Computed values

Formula, Functional, Result
O on W(110) under +3% strain, the mean of r²SCAN and BEEF-vdW, adsorption energy of atomic oxygen at 1/4 monolayer coverage -4.23 eV; differential adsorption energy of oxygen on going from 1/4 to 1/2 monolayer -4.18 eV; adsorption energy of oxygen on increasing the coverage from 1/2 to 1 ML -3.66 eV; vertical vibrational frequency of oxygen at a coverage of 1/4 monolayer 483 cm-1; energy to exchange the top two layers with adsorbed oxygen 0.00 eV per atom
oxygen on Nb(110) at -2.5% strain, PET-MAD (a learned potential), adsorption energy of atomic oxygen at 1/4 monolayer coverage -5.74 eV; differential adsorption energy of oxygen on going from 1/4 to 1/2 monolayer -5.43 eV; adsorption energy of oxygen on increasing the coverage from 1/2 to 1 ML -4.93 eV; vertical vibrational frequency of oxygen at a coverage of 1/4 monolayer 488 cm-1
Si/amorphous Pt0.50Si0.50 interface (sample 3) with P in place of Si at site 1 of layer 1 (neighboring atoms: 2 Pt and 2 Si), "r²SCAN (VASP, unrelaxed, k points: 4, spin orbit: False)", E_seg relative to the bulk -0.85 eV; electron injection barrier shift -0.178 eV
insertion of CBrI into the H3C–SnH3 bond, "OrbMol (a learned potential, on PBE0 structures)", activation barrier for insertion 25.52 kJ mol⁻¹; Δ_rE -312.72 kJ mol⁻¹; singlet-triplet energy difference of the attacking reactant 50.51 kJ mol⁻¹
insertion of SiH(OH) into the H3Si–SH bond, MP2 (PySCF), prereactive complex binding energy 30.61 kJ mol⁻¹; activation barrier for insertion 5.53 kJ mol⁻¹; Δ_rE -194.56 kJ mol⁻¹
chemisorbed O on 1 ML of Ir on Ag-covered W(110), BEEF-vdW (Quantum ESPRESSO), adsorption energy of atomic oxygen at 1/4 monolayer coverage -2.40 eV; differential adsorption energy of oxygen on going from 1/4 to 1/2 monolayer -2.18 eV; adsorption energy of oxygen on increasing the coverage from 1/2 to 1 ML -0.758 eV; change in work function at a coverage of 1/4 monolayer 0.02 eV; vertical vibrational frequency of oxygen at a coverage of 1/4 monolayer 384 cm-1
"B for Si in plane 3 (site 1, with 4 Si as neighbours) at a contact of amorphous Co0.50Si0.50 on Si, sample 3", r²SCAN, excess volume introduced by the dopant -10.5 Å^3; energy left over after taking out the dopant atom -0.022 eV; absolute residual volume change after dopant removal 0.38 Å^3
"Σ3(111) GB in Cu with interstitial O (site 3) and a vacancy at the large-volume site, in a 3× supercell", "r²SCAN (CP2K, on a learned potential's structure)", specific resistance AR 3.057 fΩ m²
a (10-13) grain boundary in Ru with O in hole 1 and O in hole 3, PET-MAD (a learned potential), segregation energy normalised per defect -1.48 eV; grain boundary energy per unit area -1.51 J m-2; excess volume 0.900 Å
"Σ13(320) Cu grain boundary with C at interstitial site 1, O at interstitial site 3 and substitutional C at the spacious site", "r²SCAN (our DFT code, on a learned potential's structure)", specific resistance AR 1.712 fΩ m²
"phosphorus dopant replacing silicon at site 4 of plane 2, next to 1 Ni, 2 Ge and 2 Si atoms, at the interface between Si0.5Ge0.5 and amorphous Ni0.50(Si,Ge)0.50 (sample 4)", "a tunnelling model on r²SCAN (VASP, relaxed)", log10 of the specific contact resistance in Ω cm² -9.08
"Ga for Si in the film (site 10, with 7 Ni and 2 Si as neighbours) at a contact of amorphous Ni0.50Si0.50 on Si, sample 3", "r²SCAN (VASP, relaxed)", E_seg relative to the bulk -0.737 eV; electron injection barrier shift 0.0177 eV; excess volume introduced by the dopant 0.978 Å^3
"Se_Si at the a-Ti0.50Si0.50/Si interface (wide sample 1, layer 3, site 8, nearest neighbors: 1 Ti, 4 Si)", "a tunnelling model on r²SCAN (VASP, relaxed)", log10 of the specific contact resistance in Ω cm² -9.42
"Si migration along the Si¹⁺–O–Si⁴⁺ path at the Si(110)/SiO2 interface under -0.1% strain (model A, across 8, ∠Si–O–Si = 135°)", "r²SCAN (VASP, relaxed)", formation energy with the atom's chemical potential taken in crystalline Si 2.72 eV; diffusion barrier 1.91 eV
insertion of Al(NH2) into the H3Si–SiH3 bond, MP2 (PySCF), Δ_rE -98.03 kJ mol⁻¹; singlet-triplet energy difference of the attacking reactant 227.74 kJ mol⁻¹
insertion of SiCl(OH) into the H3Si–GeH3 bond, "OrbMol (a learned potential, on PBE0 structures)", activation barrier for insertion 96.85 kJ mol⁻¹; Δ_rE -104.43 kJ mol⁻¹; singlet-triplet energy difference of the attacking reactant 275.18 kJ mol⁻¹
"Al migration path Si(0)-Si(+2)-O at the SiO2-on-Si(001) interface (model A, entry 55, Si-Si spacing 2.37 Å, Si-O-Si angle 148 deg)", "r²SCAN (VASP, relaxed, arrangements: 3)", formation energy with the atom's chemical potential taken in crystalline Si 3.24 eV; reaction energy of the hop -2.05 eV
"amorphous Ti0.50(Si,Ge)0.50 contact on Si0.5Ge0.5 (sample 10) with the Ge atom at site 4 of layer 2 (coordinated to 2 Ti, 2 Ge and 1 Si) replaced by Se", "r²SCAN (VASP, relaxed)", E_seg relative to the bulk -2.01 eV; electron injection barrier shift 0.0111 eV; excess volume introduced by the dopant -6.11 Å^3
"arsenic dopant replacing germanium at site 1 of atomic plane 3 (coordinated by 4 Ge) at the interface between germanium and amorphous Ti0.50Ge0.50, sample 2", a tunnelling model on HSE06 with spin–orbit coupling, log10 of the specific contact resistance in Ω cm² -9.42
"Ga for Si in plane 3 (site 1, with 1 Ge and 3 Si as neighbours) at a contact of amorphous Ti0.33(Si,Ge)0.67 on Si0.5Ge0.5, sample 3", r²SCAN, excess volume introduced by the dopant 1.61 Å^3; energy left over after taking out the dopant atom 0.00057 eV; absolute residual volume change after dopant removal 0.23 Å^3
Σ7 (123) boundary in molybdenum with carbon occupying interstitial position 3, PET-MAD (a learned potential), segregation energy normalised per defect -1.37 eV; excess volume 0.397 Å
atomic oxygen on the Ni(111) surface, r²SCAN (our DFT code), adsorption energy of atomic oxygen at 1/4 monolayer coverage -2.42 eV; differential adsorption energy of oxygen on going from 1/4 to 1/2 monolayer -1.70 eV; adsorption energy of oxygen on increasing the coverage from 1/2 to 1 ML 0.0172 eV; change in work function at a coverage of 1/4 monolayer 0.89 eV; vertical vibrational frequency of oxygen at a coverage of 1/4 monolayer 514 cm-1
"lead migration along the Si⁰–Si³⁺–O pathway in model A of the interface between (110) silicon and SiO2 (entry 8, with Si–Si bond length 2.34 Å and Si–O–Si bond angle 134°) under an applied strain of +6.0%", PET-MAD (a learned potential), formation energy with the atom's chemical potential taken in crystalline Si 2.96 eV; reaction energy of the hop -1.46 eV
"Σ27(115) grain boundary in Cu with its roomy atom taken out and its tight atom taken out, in a 3-fold cell", PET-MAD (a learned potential), segregation energy normalised per defect -0.187 eV; grain boundary energy per unit area 1.42 J m-2; excess volume 0.519 Å